reduced-density amorphous InGaZnO₄ (ρ = 5.53 g cm⁻³), In atom (bonded to 5 O; 3.73 Å from the defect) at interstitial H (charge -1; as H on metal; nearest metals Zn at 1.7 Å, Zn at 1.7 Å, Ga at 3.3 Å, Zn at 3.5 Å and In at 3.7 Å) by HSE06 on r2SCAN geometries (remark: such values missed their lab check, which had only other elements; a learned potential made the glass; usually not the lowest form at this charge; the sign means little, as η is near 1) → quadrupole coupling C_Q of ¹¹⁵In -167 MHz